Formula  Case  Functional  E_surf [J/m2]
orthorhombic MgSiN2  (1 0 0) facet, 13.3 Å slab  PET-OMat-S+D3(BJ) (machine-learned potential)  2.34